Computed values

formula & space group & case & method & remark & result \\
\hline
clean anatase TiO$_{2}$(101) & - & C atom (in CH3Al; bonded to 3 H and Al) of the adsorbed product of the step AlMe2* → AlMe* + Me* (earlier: AlMe3 monomer dissociates at its bond to Me), surface concentration Γ = 0.86 nm⁻² & HSE06 ΔSCF on r2SCAN+rVV10 geometries & not checked against measurements; the product may have lower forms & C 1s core-electron binding energy shift (ΔCEBE) relative to C attached to 3 H and Al in an isolated Al(CH3)3 molecule -0.46 eV \\
amorphous Al$_{2}$O$_{3}$ surface at a coverage of 7.2 OH per nm² & - & C atom (bonded to H and 2 C; one of 5 alike) of intact adsorbed SiPh(OMe)3, surface concentration Γ = 0.45 nm⁻² & r2SCAN ΔSCF on r2SCAN+rVV10 geometries & not checked against measurements; one small patch, and a learned potential made the glass; the surface is metastable, as it has a lower form & core-level C 1s binding-energy shift (relative to C bonded to H and 2 C in gaseous SiPh(OMe)3, a mean over 5 such atoms) 0.07 eV; initial-state part of the C 1s shift (relative to C bonded to H and 2 C in gaseous SiPh(OMe)3, a mean over 5 such atoms) 0.68 eV; final-state (screening) part of the C 1s shift (relative to C bonded to H and 2 C in gaseous SiPh(OMe)3, a mean over 5 such atoms) -0.61 eV \\
monoclinic ZrO$_{2}$(-111) hydroxylated to 4.5 bridged OH groups/nm² & - & C atom (bonded to H, 2 C and Co; one of 5 alike) of intact adsorbed CoCp(CO)2, surface concentration Γ = 0.75 nm⁻² & HSE06 ΔSCF on r2SCAN+rVV10 geometries & not checked against measurements & core-level C 1s binding-energy shift (relative to C bonded to H, 2 C and Co in gaseous CoCp(CO)2) -0.50 eV \\
adsorbate-free Mo(110) & - & C atom (bonded to H and 2 C, and to Mo of the surface; C-C 1.43 to 1.47 Å, C-surface Mo 2.49 Å; one of 3 alike) of intact adsorbed SiPh(OMe)3, surface concentration Γ = 0.65 nm⁻² & RPBE ΔSCF on r2SCAN+rVV10 geometries & not checked against measurements & core-level C 1s binding-energy shift (relative to C bonded to H and 2 C in gaseous SiPh(OMe)3, a mean over 3 such atoms, after adding the adsorbate-free surface's work function) -0.89 eV \\
4H-SiC & P63mc & P on Si's site next to Sc on Si's site, 4H polytype, charge 0, on the Si site with 4 C at 1.88 to 1.89 Å, atom: C with 1 P at 1.75 Å, 2 Si at 1.86 to 1.87 Å and 1 Sc at 2.14 Å, 1.7 Å from the defect & PBEsol ΔSCF on r2SCAN geometries & such values missed their lab check & ΔE$_{B}$(C 1s) relative to the same site in the perfect lattice -0.23 eV; C 1s BE shift referenced to the mean over C sites in the pristine host -0.25 eV \\
bare m-HfO$_{2}$(001) surface & - & C atom (bonded to 3 H and Si, and to Hf of the surface) of intact adsorbed SiMe4, surface concentration Γ = 0.95 nm⁻² & r2SCAN ΔSCF on r2SCAN+rVV10 geometries & not checked against measurements; the surface is metastable, as it has a lower form & core-level C 1s binding-energy shift (relative to C bonded to 3 H and Si in gaseous SiMe4) -0.15 eV; initial-state part of the C 1s shift (relative to C bonded to 3 H and Si in gaseous SiMe4) 1.36 eV; final-state (screening) part of the C 1s shift (relative to C bonded to 3 H and Si in gaseous SiMe4) -1.51 eV \\
dried amorphous SiO2, with strained, exposed Si and 1.4 free OH per nm² & - & C atom (bonded to 3 H and C; 1.1 Å above the adsorbate-free surface's top heavy atom; one of 2 alike) of intact adsorbed SiH2(NEt2)2, coverage 0.69 per nm² & HSE06 ΔSCF on r2SCAN+rVV10 geometries & not checked against measurements; one small patch, and a learned potential made the glass; the surface is metastable, as it has a lower form; at best metastable, as a reacted form is lower & core-level C 1s binding-energy shift relative to C bonded to 3 H and C in gaseous SiH2(NEt2)2 0.50 eV \\
(2×2)-O/Ru(0001) (0.25 ML, hcp hollow) & - & C atom (in C2H6In; bonded to 3 H and In; one of 2 alike) of the adsorbed product of the step InMe3 → InMe2* + Me*, surface concentration Γ = 0.99 nm⁻² & RPBE ΔSCF on r2SCAN+rVV10 geometries & not checked against measurements; the product may have lower forms & E$_{B}$(C 1s) + Φ(adsorbate-free surface) − E$_{B}$(C 1s, C bonded to 3 H and In in gas-phase InMe3) 0.10 eV \\
pristine p(2×2)-reconstructed Si(100) with buckled dimers & - & C atom (in C8H21N2Si; bonded to 3 C and N; C-C 1.52 to 1.53 Å, C-N 1.53 Å) of reacted SiH2(NHtBu)2 (split into C8H21N2Si (on Si) and H (on Si)), surface concentration Γ = 0.42 nm⁻² & PBEsol ΔSCF on r2SCAN+rVV10 geometries & not checked against measurements; other products may be lower & core-level C 1s binding-energy shift (relative to C bonded to N and 3 C in gaseous SiH2(NHtBu)2) 0.08 eV \\
La$_{2}$O$_{3}$(0001) (hexagonal, hydroxylated, 10.0 OH/nm²) & - & C atom (in C6H17N2OZr; bonded to 3 H and N; one of 2 alike) of the adsorbed product of the step O-Zr(NEtMe)3* + H2O → O-Zr(NEtMe)2(OH)* + HNEtMe (earlier: Zr(NEtMe)4 binds at O-H and loses NEtMe as HNEtMe), surface concentration Γ = 0.83 nm⁻² & PBEsol ΔSCF on r2SCAN+rVV10 geometries & not checked against measurements; one of several forms of this termination; the surface is metastable, as it has a lower form; the product may have lower forms; a little less sure, as it converged slowly & C 1s core-level binding-energy shift relative to C bonded to 3 H and N in gaseous Zr(NEtMe)4, averaged over 4 such atoms -1.55 eV \\
adsorbate-free W(110) & - & C atom (bonded to 3 H and C, and to W of the surface; one of 2 alike) of intact adsorbed acetylacetone (enol), surface concentration Γ = 0.88 nm⁻² & RPBE ΔSCF on r2SCAN+rVV10 geometries & not checked against measurements & core-level C 1s binding-energy shift (relative to C bonded to 3 H and C in gaseous Hacac, a mean over 2 such atoms, after adding the adsorbate-free surface's work function) -1.31 eV \\
adsorbate-free Rh(111) & - & C atom (in CH3; bonded to 3 H, and to 3 Rh of the surface) of the adsorbed product of the step NMe2* → NMe* + CH3* (earlier: NMe2 is adsorbed alone), surface concentration Γ = 1.01 nm⁻² & r2SCAN ΔSCF on r2SCAN+rVV10 geometries & not checked against measurements; the product may have lower forms & core-level C 1s binding-energy shift (relative to C bonded to 3 H and N in gaseous HNMe2, after adding the adsorbate-free surface's work function) -2.23 eV; initial-state part of the C 1s shift (relative to C bonded to 3 H and N in gaseous HNMe2, after adding the adsorbate-free surface's work function) 1.67 eV; final-state (screening) part of the C 1s shift (relative to C bonded to 3 H and N in gaseous HNMe2, after adding the adsorbate-free surface's work function) -3.90 eV \\
pristine p(2×2)-reconstructed Ge(100) with buckled dimers & - & C atom (in C2H6N; bonded to 3 H and N; one of 2 alike) of the adsorbed product of the step Ti(NMe2)4 → Ti(NMe2)3* + NMe2*, surface concentration Γ = 0.78 nm⁻² & HSE06 ΔSCF on r2SCAN+rVV10 geometries & not checked against measurements; the product may have lower forms & core-level C 1s binding-energy shift relative to C bonded to 3 H and N in gaseous Ti(NMe2)4, a mean over 8 such atoms -0.90 eV \\
amorphous InGaZnO4 with 6.9 OH per nm² & - & C atom (in C2H5Al; bonded to 3 H and C) of the adsorbed product of the step O-H* + O-AlEt2* → (O)2AlEt* + C2H6 (earlier: AlEt3 monomer binds at O-H and loses Et as C2H6), coverage 0.86 per nm² & HSE06 ΔSCF on r2SCAN+rVV10 geometries & not checked against measurements; one small patch, and a learned potential made the glass; the surface is metastable, as it has a lower form; the product may have lower forms & C 1s CLS (zero at C attached to 3 H and C in gas-phase AlEt3) -1.34 eV \\
clean (0001) surface of β-Si$_{3}$N$_{4}$ & - & C atom (in C4H9Si; bonded to 3 H and Si) of reacted SiMe4 (split into C4H9Si (on Si) and 3 × H (on N)), surface concentration Γ = 0.67 nm⁻² & HSE06 ΔSCF on r2SCAN+rVV10 geometries & not checked against measurements; the surface is metastable, as it has a lower form; other products may be lower & core-level C 1s binding-energy shift (relative to C bonded to 3 H and Si in gaseous SiMe4) 0.08 eV \\
bare, unpassivated (110) GaAs & - & C atom (bonded to 3 H and C; one of 2 alike) of intact adsorbed iPrOH, surface concentration Γ = 0.74 nm⁻² & r2SCAN ΔSCF on r2SCAN+rVV10 geometries & not checked against measurements & core-level C 1s binding-energy shift relative to C bonded to 3 H and C in gaseous iPrOH, a mean over 2 such atoms -0.41 eV; initial-state part of the C 1s shift (relative to C bonded to 3 H and C in gaseous iPrOH, a mean over 2 such atoms) 1.00 eV; final-state (screening) part of the C 1s shift (relative to C bonded to 3 H and C in gaseous iPrOH, a mean over 2 such atoms) -1.41 eV \\
clean bixbyite In$_{2}$O$_{3}$(111) surface & - & C atom (bonded to 3 H and C) of intact adsorbed EtSH, surface concentration Γ = 0.56 nm⁻² & HSE06 ΔSCF on r2SCAN+rVV10 geometries & not checked against measurements; at best metastable, as a reacted form is lower & C 1s binding energy shift relative to C bonded to 3 H and C in gas-phase ethanethiol -0.29 eV \\
TiN(111), with a full layer of NH in the places of the next N & - & C atom (bonded to 2 H, C and Al; one of 3 alike) of intact adsorbed AlEt3, coverage 1.08 per nm² & PBEsol ΔSCF on r2SCAN+rVV10 geometries & not checked against measurements; an idealized termination; the hole is probably overscreened in this small cell & core-level C 1s binding-energy shift (relative to C bonded to 2 H, C and Al in gaseous AlEt3, after adding the adsorbate-free surface's work function) -3.10 eV \\
bare, distorted (100) surface of cubic TaN & - & C atom (bonded to 3 H and C; one of 4 alike) of intact adsorbed Si(OEt)4, surface concentration Γ = 0.65 nm⁻² & r2SCAN ΔSCF on r2SCAN+rVV10 geometries & not checked against measurements; the thin slab distorts; the surface is metastable, as it has a lower form; the slab is probably too thin, so it may be 0.4 eV off; the hole is probably overscreened in this small cell & core-level C 1s binding-energy shift (relative to C bonded to 3 H and C in gaseous Si(OEt)4, after adding the adsorbate-free surface's work function) -1.11 eV; final-state (screening) part of the C 1s shift (relative to C bonded to 3 H and C in gaseous Si(OEt)4, after adding the adsorbate-free surface's work function) -2.00 eV \\
adsorbate-free Co(0001) & - & C atom (bonded to H, 2 C and Mo; C-C 1.40 to 1.42 Å, C-Mo 2.35 Å; one of 6 alike) of intact adsorbed Mo(C6H6)2, surface concentration Γ = 1.19 nm⁻² & RPBE ΔSCF on r2SCAN+rVV10 geometries & not checked against measurements; partly dissociated, with a bond stretched by over 18% & core-level C 1s binding-energy shift (relative to C bonded to H, 2 C and Mo in gaseous Mo(C6H6)2, after adding the adsorbate-free surface's work function) -0.46 eV \\